Computed values

Task: estimate the r2SCAN result for the (10-1) surface of Bi4Mn3ScO12 (C2).
Answer: work function φ 3.73 eV

Task: estimate the r2SCAN result for the (041) surface of Fe2Rh5Ge (Pbam).
Answer: work function φ 4.80 eV